First-principles data

compound; theory; remark; nearest-neighbour distance to Si at the preferred adsorption site [Å]; vertical distance above the outermost atom of the clean surface, at the minimum-energy site [Å]; Bader charge at the lowest-energy site [e]; adatom local spin magnetic moment, magnitude, by Hirshfeld analysis at the energetically most favorable site [μ_B]
single antimony adatom on the clean (100) surface of silicon with a p(2×2) buckled-dimer reconstruction; r2SCAN+rVV10; the adatom is metastable, as it's lower once it enters or rearranges the surface; 2.57; 1.91; 0.05; 0.78